DFT results

Crystal, Symmetry, Functional, Remark, Result
MgZnO2, P4/mmm, r²SCAN, or more, minimum CB to CB+1 separation ΔE_min around the CBM 5.00 eV; interband spacing to the next-higher band at the electron band edge 5.00 eV
tetragonal ordered Ge0.5Si0.5Se2, I-4, r2SCAN+rVV10, -, minimum CB to CB+1 separation ΔE_min around the CBM 1.08 eV; lightest principal electron mass 0.46 m0; heaviest principal electron mass 0.78 m0; energy of the lowest opposite-spin conduction state above the conduction band minimum 0.00 eV; interband spacing to the next-higher band at the electron band edge 1.14 eV; smallest separation ΔE_min to the next band for near-edge hole states 0.27 eV
orthorhombic Li2GeSe3, Cmc21, r2SCAN+rVV10, -, minimum CB to CB+1 separation ΔE_min around the CBM 0.20 eV; lightest principal electron mass 0.58 m0; heaviest principal electron mass 0.90 m0; energy of the lowest opposite-spin conduction state above the conduction band minimum 0.00 eV; interband spacing to the next-higher band at the electron band edge 0.42 eV; smallest separation ΔE_min to the next band for near-edge hole states 0.15 eV
2H-SiC, P63mc, r²SCAN, or more, minimum CB to CB+1 separation ΔE_min around the CBM 5.00 eV; interband spacing to the next-higher band at the electron band edge 5.00 eV
hexagonal La3CuSnSe7, P63, r2SCAN+rVV10, -, minimum CB to CB+1 separation ΔE_min around the CBM 0.37 eV; lightest principal electron mass 0.49 m0; heaviest principal electron mass 1.13 m0; energy of the lowest opposite-spin conduction state above the conduction band minimum 0.00 eV; interband spacing to the next-higher band at the electron band edge 0.73 eV; smallest separation ΔE_min to the next band for near-edge hole states 0.00 eV